Simulation summary

Q: What does r2SCAN give for tetragonal U5Ge3 (space group I4/mcm, No. 140)?
A: The net magnetization is 2.24 μ_B/atom.

Q: What does r²SCAN+rVV10 give for GaSb5 (space group Cm) (no spin)?
A: The cell volume per atom is 29.8 Å³/atom.

Task: estimate the r2SCAN result for trigonal IrV3O9 (space group P-31c, No. 163).
Answer: ΔEf -2.14 eV per atom

Task: estimate the HSE06 result for monoclinic CaAg2ZrO4 (space group P2/c, No. 13).
Answer: calculated smallest valence-to-conduction band separation at the same k-point 3.74 eV and bandgap calculated with spin–orbit coupling (SOC) 3.44 eV